ferroelectric LiNbO3, started as R3c by DFT (PBE) -> relative total energy (R-3c phase taken as zero) -30.11 meV atom⁻¹
Mn3TlTe3 [P63/m] by SevenNet-l3i5 (machine-learned potential) (remark: without LO-TO splitting) -> ω_max(Γ) 392 cm^-1
NbC [F-43m] by LDA+SOC -> density of states within about 0.2 eV of the Fermi energy 0.496 states/eV per atom, average Fermi velocity 5.375 10⁵ m/s
cubic LaFeO3 by DFT (PBEsol) -> net magnetic moment μ 0.59 μ_B/atom; vs expt.: LaFeO3 (orthorhombic perovskite, Pnma): saturation moment per atom 0.0088 μB (single crystal, in a saturating field, weak ferromagnetic moment of canted antiferromagnet)
FeCo8Ni [P3m1] by DFT (PBEsol) -> density of states within about 0.2 eV of the Fermi energy 0.952 states/eV per atom, spin polarisation near the Fermi level -53.53 %, largest on-site spin moment 2.187 Bohr magnetons
Ag4NCl [P-6m2] by rev-vdW-DF2 -> mass density 7.912 g/cm³, average nearest-neighbor distance 2.563 Å, unit-cell edge length a 4.303 Å, lattice parameter c 6.294 Å, average first-shell bond length around the Ag site 2.717 Å
Bi2FeAlSe6 [R3] by rSCAN (remark: doubtful: it includes the strain energy of another functional's geometry) -> ΔHf -0.43 eV/atom
ordered Cd0.5Hg0.5Br2 [P-4m2], +1% biaxial strain in the (001) plane by PBE+D3(BJ) -> cell volume per atom 33.2 Å3/atom